DFT results

Sn₂AuP in No. 160
functional: DFT-r2SCAN
density of states at the Fermi level: 0.32 per eV per atom

Nb2RhSe6 in C2/m
functional: r²SCAN+rVV10
small-sphere absorption in water over the 400–700 nm range: 10 μm²/μm³
small-sphere absorption in water over the 700–1350 nm range: 4.7 μm²/μm³

BiYSr₂O₆ in No. 12
functional: DFT-r2SCAN
per-atom electron population of the occupied O(2p) states: 5.1
band center ε_2p − E_VBM of occupied O states: -1.33 eV

Mg2V2O7 in C2/m
functional: r²SCAN shifted to the HSE06 gap
refractive index n for 589 nm light polarised normal to (001): 2.13
refractive index n along [100] at λ = 589 nm: 2.14
n_b(589 nm): 2.14